Calculated properties

HSE06 predicts that the (010) facet of Y₆BiSe₅ in C2/m (film thickness 12.3 Å) has a theoretical band-gap energy of 0.00 eV.

HISS predicts that the (110) facet of Cu₂AlTeSe₂ in Cmc2₁ (film thickness 11.9 Å) has a theoretical band-gap energy of 0.00 eV.

vdW-DF-C09 gives the (101) surface of MgLa2Cu2 in P4/mbm (5.2 Å film) a theoretical band-gap energy of 0.00 eV.

HSE06 gives the (110) facet of Ti₂VSn in P4/mmm (film thickness 7.0 Å) a theoretical band-gap energy of 0.00 eV.

r²SCAN gives the (0001) facet of NbMo₆ in R3̄m (film thickness 12.7 Å) a theoretical band-gap energy of 0.00 eV.

HSE12s gives the (112̄0) facet of Co₂Ag₃Cu in P3m1 (film thickness 8.1 Å) a theoretical band-gap energy of 0.00 eV.

HSE06 gives a (010) slab of manganese(II) orthogermanate (Mn₂GeO₄) (~14 Å thick, outermost Mn replaced by Zn) (remark: doubtful) a theoretical band-gap energy of 1.84 eV.

TASK gives Na₃BrI₂ in Immm a theoretical band-gap energy of 6.66 eV.

HSE06 predicts that the (100) facet of V₈Mo₄Cr in C2/m (film thickness 8.5 Å) has a theoretical band-gap energy of 0.00 eV.

TASK predicts that gamma-caesium lead triiodide has a theoretical band-gap energy of 3.84 eV.

HSE06 gives the (100) facet of BaLaFeO₄ in I4mm (film thickness 9.4 Å) (remark: doubtful) a theoretical band-gap energy of 1.17 eV.

HSE06 predicts that the (010) facet of gallium orthoniobate (GaNbO₄) in Pnc2 (film thickness 7.0 Å) has a theoretical band-gap energy of 4.84 eV.